We ran r2SCAN meta-GGA on Bi3LaO4S2 (P21) and found that its magnetic moment per atom is 0.00 Bohr magnetons per atom.